Computed values

Crystal	Theory	Remark	log10 of the thermal desorption rate constant k<sub>des</sub> in s⁻¹ at 200 °C	log10 of the thermal desorption rate constant k<sub>des</sub> in s⁻¹ at 300 °C	log10 of the thermal desorption rate constant k<sub>des</sub> in s⁻¹ at 400 °C
CH<sub>3</sub>CCH adsorbed on η2-CuAl(001) terminated by Al and Cu (axes b < c < a)	detailed balance with unit sticking on optB88-vdW//rev-vdW-DF2	the same calculation in rev-vdW-DF2 missed its lab check on binding energies	-4.3	-0.6	1.9
CH3N(CH3)CH2C(CH3)O adsorbed on Al-terminated NiAl(100)	detailed balance with unit sticking on rev-vdW-DF2	this method missed its lab check on binding energies	-14.8	-8.6	-4.4
CH3CHCHN(CH3)CH3 adsorbed on Al-terminated Ni2Al3(10-11)	detailed balance with unit sticking on RPBE//rev-vdW-DF2	the same calculation in rev-vdW-DF2 missed its lab check on binding energies	10.0	11.7	12.8
CH<sub>4</sub> at Al-terminated ZrAl<sub>3</sub>(110) (D0₂₃ phase)	detailed balance with unit sticking on rev-vdW-DF2	this method missed its lab check on binding energies	11.3	11.4	11.4